Simulation summary

With RPBE on r2SCAN geometries, we obtain for Mo interstitial in a-Ti37Al27C36 (relaxed from the largest voids, mean over sites) (remark: the same calculation in r2SCAN missed its lab check; a learned potential made the glass; an estimate, as the glass settled further at some sites; single hops understate the barrier to diffusion) an insertion energy at the transition state of the easiest hop, with respect to bulk Mo of 1.88 eV.
Calculations on the reaction Ni(iPr-amd)2* → Ni(iPr-amd)* + iPr-amd* on Al/Ni-terminated NiAl(110) precovered with 4.9 C2H5 per nm² (1.64 nm² cell, iPr-amd: N,N'-diisopropylacetamidinate) with RPBE//rev-vdW-DF2 (remark: the barrier may be too high, as the path starts above the reactants' lowest state) yield an energy of the activated complex relative to the reactant in the gas phase of 4.70 eV.